Calculated properties

Crystal; Space group; Case; Theory; Remark; Result
HfSiO4; I41/amd; B on Si's site next to N on O's site, charge -1, spin 1/2, about Cs symmetry, nucleus: Si with 4 O at 1.62 to 1.63 Å, 4.12 Å from the atom with the most spin; hybrid DFT (HSE06); -; net spin within the atom's Voronoi cell 0.000 electrons
beta-silicon nitride; -; carbon dopant on a silicon site neighboring a hafnium dopant on a silicon site (C_Si–Hf_Si), charge -3, spin 1/2, about C1 symmetry, nucleus: Si with 4 N at 1.70 to 1.74 Å, 2.6 Å from the atom with the most spin; hybrid DFT (HSE06); the isotropic part lacks core polarization; "²⁹Si HFC A_xx (principal value of smallest magnitude) -88.2 MHz; middle principal silicon-29 HFC value by magnitude -88.8 MHz; ²⁹Si A-tensor eigenvalue of greatest magnitude -100 MHz"
4H-silicon carbide; P6₃mc, No. 186; sulfur dopant on a carbon site neighboring interstitial oxygen (S_C–Oᵢ), 4H polytype, charge +1, spin 1/2, on the quasi-cubic site of C, about C1 symmetry, nucleus: Si with 1 O at 1.78 Å and 4 C at 1.90 to 1.95 Å, 1.9 Å from the atom with the most spin; DD-PBE0 on HSE06 geometries; this charge is never the stable one; net spin within the atom's Voronoi cell -0.007 electrons
the reaction MoO2Cl2(g) + 5 Si2Cl6(g) + 2 H2(g) → MoSi2(s) + 8 SiCl4(g) + 2 H2O(g); -; -; rev-vdW-DF2; this method missed its lab check, putting depositions too far uphill; "reaction energy (electronic) -2.82 eV; reaction free energy at 200 °C with each gas at 1 bar -3.50 eV; reaction free energy at 300 °C with each gas at 1 bar -3.67 eV; reaction free energy at 400 °C with each gas at 1 bar -3.83 eV"
NH₂/H-terminated GaN(101̄0) (one NH₂ per surface Ga, one H per surface N); -; etch step *Ga + *NH2 + HI(g) → *Ga-I + NH3(g) (HI turning NH2 into NH3), 0.99 nm² supercell; RPBE//r²SCAN+rVV10; not checked against measurements; "reaction energy from separated reactants to separated products -0.85 eV; overall reaction energy at the best site identified (reactants and products both separated) -0.93 eV"
a-SiO₂ with 2.1 OSiMe3/nm² and 2.1 OH/nm²; -; etch step (*O)3Si(OH) + HF(g) + HF(g) → (*O)2SiF(OH) + *OH + HF(g) (HF breaking the Si-O back bond, with a second HF as the proton's relay), Si site with initial Si-O bond lengths of 1.60, 1.61, 1.62 and 1.65 Å, cleavage of the 1.60 Å bond, 1.45 nm² surface cell; HSE06-D3(BJ)//r²SCAN+rVV10 with a ωB97M-V cluster correction; "not checked against measurements; a better way to the gas may need less; one patch of a glass that a learned potential made; one site of one small amorphous model"; energy required to desorb the volatile reaction product 0.39 eV
amorphous indium gallium oxide with an atomic In:Ga ratio of 1:2; -; "Ga atom (bonded to 4 O; to 5 O without the defect; 2.33 Å from the defect) at an O vacancy holding one H (charge +1; as H on metal; the missing O was bonded to 1 In and 2 Ga; nearest metals Ga at 1.9 Å, In at 2.2 Å, Ga at 2.3 Å, Ga at 3.1 Å and Ga at 3.7 Å)"; HSE06 on r²SCAN geometries; "such values missed their lab check; a learned potential made the glass"; ⁷¹Ga quadrupolar coupling constant C_Q 30.1 MHz
m-hafnia; -; scandium dopant on a hafnium site neighboring interstitial copper (Sc_Hf–Cuᵢ), charge +1, spin 1/2, about C1 symmetry, nucleus: Hf with 7 O at 2.05 to 2.22 Å and 1 Cu at 2.59 Å, 2.59 Å from the atom with the most spin; r²SCAN on HSE06 geometries; -; net spin within the atom's Voronoi cell -0.006 electrons
amorphous 2:1:2 indium-gallium-zinc oxide; -; "Ga atom (bonded to 4 O; 3.24 Å from the defect) at an O vacancy with one H 3.5 Å away (charge -1; as H on metal; the missing O was bonded to 1 In, 1 Ga and 1 Zn; the metals nearest to the vacant site are Zn at 1.7 Å, In at 1.9 Å, In at 2.4 Å, Zn at 3.3 Å and In at 3.4 Å)"; HSE06 on r²SCAN geometries; "such values missed their lab check; a learned potential made the glass; it may ionize in a larger cell; metals trap two of the electrons, and in HSE06 such forms are almost never as stable as charge +1"; ⁷¹Ga quadrupolar coupling constant C_Q -13.4 MHz
W; Im-3m; ordered alloy with Li on 1 of 16 W sites, neutral W15Li cell of symmetry Pm-3m; DFT-PBEsol; -; average lattice constant a (per host unit cell) 3.140 Å
H₂* splitting into 2 H* on Rh(111) precovered with 2.5 MeCp per nm²; -; 1.57 nm² surface supercell; harmonic transition-state theory on rev-vdW-DF2; "this method missed its lab check on clean surfaces' barriers; any barrier to entering the layer is left out; no saddle, as the path falls straight to the products"; log10 of the reactive sticking probability at 300 °C, assuming no blocking by the layer -1.2
Si₃N₄ on polar GaN surfaces; -; "Si atom (bonded to 4 N at 1.77 to 1.91 Å; 3.5 Å from the defect's centre; 1.4 Å into the amorphous Si3N4 from the interface at the N face (000-1) of GaN) at interstitial H (charge +1; 0.2 Å into the amorphous Si3N4 from the interface at the N face (000-1) of GaN) in a stack"; r²SCAN ΔSCF on HSE06 geometries; "atoms' shifts narrowly missed their lab check; one small model of the interface; the frozen core made Si's shifts 12% too large in test molecules"; Si 2p core-electron binding energy shift (ΔCEBE), zeroed at the interior average of the amorphous Si₃N₄ film without the defect 1.11 eV